According to HSE06 on r²SCAN geometries, an In atom (bonded to 5 O; 2.85 Å from the defect) at interstitial H (charge -1; as a hydroxyl; nearest metals In at 2.4 Å, In at 2.7 Å, In at 2.7 Å, In at 2.7 Å and In at 2.8 Å) in amorphous ternary oxide containing indium and zinc in a mole ratio of 5 to 1 (remark: such values missed their lab check, which had only other elements; a learned potential made the glass; it may ionize in a larger cell; metals trap two of the electrons, and in HSE06 such forms are almost never as stable as charge +1) has a C_Q (e²qQ/h) of ¹¹⁵In of 176 MHz.